Computed values

compound & space group & system & theory & calculated VBM–CBM gap [eV] \\
\hline
SrBi2SnO6 & R3 & at 4 GPa & hybrid DFT (HSE06) & 4.08 \\
tetragonal scheelite BiVO$_{4}$ & - & +2% (001) biaxial strain, out-of-plane dimension fixed & WC & 2.12 \\